Calculated properties

* Lu [P63/mmc]: DFT-r2SCAN cohesive energy 4.33 eV per atom [expt.: cohesive energy = 102.2 kcal/mol]